WMo3Se4Te4 (space group Cm, #8), 2D sheet, N = 3 layers by HSEsol -> calculated bandgap 0.64 eV
InAl2NAs2 (space group P1) by PBEsol -> calculated bandgap 0.00 eV
KCaAs (space group P4/nmm) by TASK -> calculated bandgap 3.43 eV
WMoGe2Si2 (space group Amm2) by MVS -> calculated bandgap 0.00 eV